compound & space group & theory & remark & result \\
\hline
MgBe$_{2}$Se$_{3}$ & Cc, no. 9 & r2SCAN meta-GGA & - & lattice thermal conductivity along a at 300 K by the Boltzmann equation in r2SCAN 20.03 W/(m K); lattice thermal conductivity along b at 300 K by the Boltzmann equation in r2SCAN 18.99 W/(m K); lattice thermal conductivity along c at 300 K by the Boltzmann equation in r2SCAN 19.29 W/(m K); free path beyond which half of the heat is carried at 300 K by the Boltzmann equation in r2SCAN 153.3 nm; mean lattice thermal conductivity with one isotope of each element at 300 K by the Boltzmann equation in r2SCAN 21.54 W/(m K); share of the heat-carrying phonons' scattering that is by four-phonon collisions at 300 K by the Boltzmann equation in r2SCAN 6.3 % \\
AgScV$_{2}$Te$_{4}$ & P2/m, no. 10 & r2SCAN meta-GGA & without scattering by spins & lattice thermal conductivity along a at 300 K by the Boltzmann equation in r2SCAN 0.76 W/(m K); lattice thermal conductivity along b at 300 K by the Boltzmann equation in r2SCAN 1.13 W/(m K); lattice thermal conductivity along c at 300 K by the Boltzmann equation in r2SCAN 0.92 W/(m K); mean lattice thermal conductivity with one isotope of each element at 300 K by the Boltzmann equation in r2SCAN 0.94 W/(m K); lattice thermal conductivity in its best direction at 300 K by the Boltzmann equation in r2SCAN 1.13 W/(m K) \\
Cs$_{6}$Rb$_{2}$HfSnO$_{8}$ & Pc, no. 7 & r2SCAN meta-GGA & - & lattice thermal conductivity along a at 300 K by the Boltzmann equation in r2SCAN 0.54 W/(m K); lattice thermal conductivity along b at 300 K by the Boltzmann equation in r2SCAN 0.53 W/(m K); lattice thermal conductivity along c at 300 K by the Boltzmann equation in r2SCAN 0.59 W/(m K); free path beyond which half of the heat is carried at 300 K by the Boltzmann equation in r2SCAN 11.2 nm; mean lattice thermal conductivity with one isotope of each element at 300 K by the Boltzmann equation in r2SCAN 0.55 W/(m K); share of the heat-carrying phonons' scattering that is by four-phonon collisions at 300 K by the Boltzmann equation in r2SCAN 18.0 % \\
BaSrMgP2 & Cmc21 & r²SCAN+rVV10 & - & lattice thermal conductivity along a at 300 K by the Boltzmann equation in r2SCAN 3.92 W/(m K); lattice thermal conductivity along b at 300 K by the Boltzmann equation in r2SCAN 1.67 W/(m K); lattice thermal conductivity along c at 300 K by the Boltzmann equation in r2SCAN 2.91 W/(m K); free path beyond which half of the heat is carried at 300 K by the Boltzmann equation in r2SCAN 34.7 nm; mean lattice thermal conductivity with one isotope of each element at 300 K by the Boltzmann equation in r2SCAN 2.86 W/(m K); share of the heat-carrying phonons' scattering that is by four-phonon collisions at 300 K by the Boltzmann equation in r2SCAN 4.7 % \\
Ca$_{2}$TaNbO$_{4}$F$_{2}$ & Ima2, no. 46 & r2SCAN meta-GGA & - & lattice thermal conductivity along a at 300 K by the Boltzmann equation in r2SCAN 18.37 W/(m K); lattice thermal conductivity along b at 300 K by the Boltzmann equation in r2SCAN 3.71 W/(m K); lattice thermal conductivity along c at 300 K by the Boltzmann equation in r2SCAN 16.36 W/(m K); free path beyond which half of the heat is carried at 300 K by the Boltzmann equation in r2SCAN 46.8 nm; mean lattice thermal conductivity with one isotope of each element at 300 K by the Boltzmann equation in r2SCAN 12.89 W/(m K); share of the heat-carrying phonons' scattering that is by four-phonon collisions at 300 K by the Boltzmann equation in r2SCAN 7.1 % \\
PbTa2O6 & C2/c & r2SCAN meta-GGA & - & lattice thermal conductivity along a at 300 K by the Boltzmann equation in r2SCAN 3.19 W/(m K); lattice thermal conductivity along b at 300 K by the Boltzmann equation in r2SCAN 3.86 W/(m K); lattice thermal conductivity along c at 300 K by the Boltzmann equation in r2SCAN 4.84 W/(m K); free path beyond which half of the heat is carried at 300 K by the Boltzmann equation in r2SCAN 25.9 nm; mean lattice thermal conductivity with one isotope of each element at 300 K by the Boltzmann equation in r2SCAN 3.98 W/(m K); share of the heat-carrying phonons' scattering that is by four-phonon collisions at 300 K by the Boltzmann equation in r2SCAN 8.7 % \\
Be$_{9}$Sb$_{2}$SiTe$_{8}$ & P$\bar{4}$m2, no. 115 & r²SCAN+rVV10 & - & lattice thermal conductivity along a at 300 K by the Boltzmann equation in r2SCAN 44.87 W/(m K); lattice thermal conductivity along b at 300 K by the Boltzmann equation in r2SCAN 44.87 W/(m K); lattice thermal conductivity along c at 300 K by the Boltzmann equation in r2SCAN 35.13 W/(m K); free path beyond which half of the heat is carried at 300 K by the Boltzmann equation in r2SCAN 165.7 nm; mean lattice thermal conductivity with one isotope of each element at 300 K by the Boltzmann equation in r2SCAN 64.92 W/(m K); share of the heat-carrying phonons' scattering that is by four-phonon collisions at 300 K by the Boltzmann equation in r2SCAN 9.7 % \\
NaCaI$_{3}$ & Fddd, no. 70 & r2SCAN meta-GGA & - & lattice thermal conductivity along a at 300 K by the Boltzmann equation in r2SCAN 0.50 W/(m K); lattice thermal conductivity along b at 300 K by the Boltzmann equation in r2SCAN 0.43 W/(m K); lattice thermal conductivity along c at 300 K by the Boltzmann equation in r2SCAN 0.65 W/(m K); free path beyond which half of the heat is carried at 300 K by the Boltzmann equation in r2SCAN 12.6 nm; mean lattice thermal conductivity with one isotope of each element at 300 K by the Boltzmann equation in r2SCAN 0.53 W/(m K); share of the heat-carrying phonons' scattering that is by four-phonon collisions at 300 K by the Boltzmann equation in r2SCAN 16.0 % \\